Simulation summary

rVV10 predicts that Mo2SSeTe2 (space group P3m1) has a C44 of 14.48 GPa and a ν (Hill average) of 0.239.
DFT-r2SCAN predicts that Fe4Ni3 (space group I4/mmm) (-3.6% strain along [001], no Poisson relaxation) has a density of electronic states g(E) within roughly 0.2 eV on either side of the Fermi level of 0.777 states/eV per atom, a spin polarization near the Fermi level of -67.57 %, a maximum atom-resolved spin moment of 2.824 Bohr magnetons, a ΔE vs. the undeformed cell of 14.31 meV atom⁻¹ and a uniaxial stress σ (positive in tension) of -11.11 GPa.
GFN1-xTB (tight binding) predicts that Sn3Si2 (space group R-3m) ((0001) in-plane biaxial strain of +2%, no out-of-plane cell relaxation) has a ΔE vs. the undeformed cell of 9.886 meV atom⁻¹ and an average in-plane normal stress (+ tensile, − compressive) of 2.684 GPa.
DFT (LDA) predicts that RbKBrI (space group P4/mmm) (+1.6% isotropic strain within the (110) plane) has a volume of 40.4 Å3/atom.